Calculated properties

Formula; Space group; Method; V/N [Å³/atom]
Ta₂TiC₃ (tantalum titanium carbide); Immm; DFT-PBEsol; 10.7